When Tc incorporated on the Re sublattice in tetragonal Ba2CaReO6 (1 of 4 replaced) is calculated with rev-vdW-DF2 (remark: doubtful: it includes the strain energy of another functional's geometry), the energy of substitution is 1.26 eV.

We ran LDA on P incorporated on the Se sublattice (site 2 of 2) in ordered ZnSe0.5Te0.5 (Pmm2) (1 of 6 replaced) (remark: doubtful: it includes the strain energy of another functional's geometry) and found that its energy of substitution is 1.69 eV.

We ran WC on Sb substituting for Sn in ScAgSn (P63mc) (1 in 12) (remark: doubtful: it includes the strain energy of another functional's geometry) and found that its energy of substitution is 0.00 eV.

When Te incorporated on the In sublattice in beta-InSe (1 of 16 replaced) is calculated with HSE06+D3(BJ) (remark: doubtful: it includes the strain energy of another functional's geometry), the energy of substitution is 2.60 eV.

When Se substituting for Fe in LiLa2FeO6 (R-3) (1 in 4) is calculated with r²SCAN+rVV10 (remark: not the ground state), the energy of substitution is 1.84 eV.

We ran mBEEF on Hg incorporated on the Au sublattice (next to 2 Au, 2 In and 6 Ni) in Ni2Au2In (C2/c) (1 of 12 replaced) (remark: doubtful: it includes the strain energy of another functional's geometry) and found that its energy of substitution is 0.43 eV.

When Ir incorporated on the Pt sublattice in PtPd3 (P-6m2) (1 of 9 replaced) is calculated with SevenNet-l3i5 (machine-learned potential), the energy of substitution is 0.37 eV.

We ran PBEsol on Zr incorporated on the Y sublattice in YPdZn4 (F-43m) (1 of 4 replaced) and found that its energy of substitution is 0.72 eV.

When Ir incorporated on the Rh sublattice in CdRh2O4 (I41/amd) (1 of 8 replaced) is calculated with vdW-DF-cx, the energy of substitution is 0.80 eV.

When Pt substituting for Ag in Y3Ag3SnSe8 (R-3m) (1 in 6) is calculated with PET-OMAD-S+D3(BJ) (machine-learned potential), the energy of substitution is 0.93 eV.

When Pb incorporated on the Ge sublattice in Mo4AlGeC2 (P-6m2) (1 of 4 replaced) is calculated with r²SCAN-L (remark: doubtful: it includes the strain energy of another functional's geometry), the energy of substitution is 1.46 eV.

When Nb incorporated on the Co sublattice in L21 TaCo2Al (1 of 16 replaced) is calculated with PBEsol, the energy of substitution is 1.92 eV.

When As incorporated on the Sb sublattice (site 1 of 3) in Sr2Ni3AuSb4 (C222) (1 of 12 replaced) is calculated with r²SCAN, the energy of substitution is -0.21 eV.

When N incorporated on the O sublattice in BiGaO3 (R-3) (1 of 24 replaced) is calculated with r²SCAN+D4, the energy of substitution is 4.69 eV.

We ran PET-MAD-S 1.6 (machine-learned potential) on In substituting for Pd (next to 4 Ag, 2 Nb and 6 Pd) in NbPd5Ag2 (I4/mmm) (1 in 20) and found that its energy of substitution is 0.23 eV.

We ran PET-OMat-S (machine-learned potential) on Sn incorporated on the Sb sublattice in Sr2SbBr (R-3m) (1 of 7 replaced) and found that its energy of substitution is 1.81 eV.

When Zn incorporated on the Cd sublattice in stannite-type Cu2CdSnTe4 (1 of 4 replaced) is calculated with r²SCAN, the energy of substitution is 0.05 eV.

We ran SOGGA on Zn incorporated on the Au sublattice in AuCu4Sn3 (Pmm2) (1 of 4 replaced) (remark: doubtful: it includes the strain energy of another functional's geometry) and found that its energy of substitution is -0.06 eV.

When Sr substituting for Ba in Ba2Pt8As (Cm) (1 in 6) is calculated with rev-vdW-DF2 (remark: doubtful: it includes the strain energy of another functional's geometry), the energy of substitution is -0.16 eV.

When Ga incorporated on the Al sublattice (6-fold site) in Ba7Al13 (P-3m1) (1 of 26 replaced) is calculated with LDA (remark: doubtful: it includes the strain energy of another functional's geometry), the energy of substitution is -0.30 eV.

When Sn substituting for Co in B2 CoGa (Pm-3m) (1 in 16) is calculated with N12, the energy of substitution is 3.44 eV.

When Sn incorporated on the Sb sublattice (site 2 of 3) in Ba2YPd3Sb4 (C222) (1 of 12 replaced) is calculated with PBEsol, the energy of substitution is 0.07 eV.

When Au incorporated on the Pd sublattice (site 2 of 3) in Sr2Pd4CuGe3 (C222) (1 of 12 replaced) is calculated with r²SCAN, the energy of substitution is 0.58 eV.

When Sn incorporated on the Y sublattice in M'-YTaO4 (P2/c) (1 of 4 replaced) is calculated with LDA (remark: doubtful: it includes the strain energy of another functional's geometry), the energy of substitution is 7.47 eV.

We ran HSE06 on Ga substituting for Al (site 1 of 2) in InAl3P4 (P-4m2) (1 in 12) and found that its energy of substitution is 0.47 eV.

We ran SevenNet-l3i5 (machine-learned potential) on Ru incorporated on the Zr sublattice in AlB2-type ZrB2 (1 of 8 replaced) and found that its energy of substitution is 3.36 eV.

We ran HSE06 on Pb incorporated on the Mo sublattice in MoPt2 (Cmcm) (1 of 12 replaced) (remark: doubtful: it includes the strain energy of another functional's geometry) and found that its energy of substitution is 2.15 eV.

We ran r²SCAN on Bi substituting for Pd in B2 PdAl (Pm-3m) (1 in 16) (remark: doubtful) and found that its energy of substitution is 4.42 eV.

When Ta incorporated on the Ti sublattice in TiMn3Ir2Al2 (P-4m2) (1 of 4 replaced) is calculated with PBEsol (remark: doubtful), the energy of substitution is 0.54 eV.

We ran PET-OMAD-S (machine-learned potential) on Pb incorporated on the Ag sublattice in AgCu2PS4 (Pmn21) (1 of 4 replaced) and found that its energy of substitution is 0.27 eV.

When P incorporated on the O sublattice in pyrite-type IrO2 (1 of 16 replaced) is calculated with r²SCAN, the energy of substitution is 1.67 eV.

We ran PBEsol on vanadium incorporated on the Ti sublattice in Sc3Ti2TaN6 (C2/m) (1 of 6 replaced) and found that its energy of substitution is 1.56 eV.